## α-cristobalite SiO2(101), θ(F) = 4.9 nm⁻², ligand transfer F* + SiBr(CH3)3 → Br* + SiF(CH3)3, which hands Br to a top Si atom (originally bonded to 3 O and 1 F), cell area 1.63 nm²
transition-state theory on ωB97M-V//r²SCAN+rVV10 with a CCSD(T) cluster correction results
remark: r2SCAN+rVV10 missed its lab check on barriers
base-10 logarithm of the forward rate per unoccupied site in s⁻¹, from the gas at 1 Torr, 150 °C: -19.6
base-10 logarithm of the forward rate per unoccupied site in s⁻¹, from the gas at 1 Torr, 250 °C: -15.7
base-10 logarithm of the forward rate per unoccupied site in s⁻¹, from the gas at 1 Torr, 350 °C: -13.1
log10 of the rate constant (s⁻¹) from the adsorbed state at 150 °C: -12.6
log10 of the rate constant (s⁻¹) from the adsorbed state at 250 °C: -7.9
log10 of the rate constant (s⁻¹) from the adsorbed state at 350 °C: -4.7

## Ge(111) surface with each topmost Ge atom bonded to one H atom, etch step (*Ge)Ge(OH)3 + H2O(g) → *GeH + Ge(OH)4(g) (H2O breaking the last Ge-Ge back bond), in-plane cell area of 1.25 nm²
transition-state theory on r²SCAN+rVV10 results
remark: this method missed its lab check on barriers
log10 of the forward rate per vacant site (s⁻¹) from the gas at a reactant partial pressure of 1 Torr and 25 °C: -19.6
log10 of the forward rate per vacant site (s⁻¹) from the gas at a reactant partial pressure of 1 Torr and 250 °C: -10.4
log10 of the forward rate per vacant site (s⁻¹) from the gas at a reactant partial pressure of 1 Torr and 600 °C: -5.4
log10 of the rate constant in s⁻¹ for reaction from the adsorbed state at 25 °C: -16.8
log10 of the rate constant in s⁻¹ for reaction from the adsorbed state at 250 °C: -4.4
log10 of the rate constant in s⁻¹ for reaction from the adsorbed state at 600 °C: 2.2